formula; functional; remark; average DOS within approximately ±0.2 eV of the Fermi level [states/eV per atom]
fluorite-type germanium dioxide; DFT-PBE; doubtful; 0.024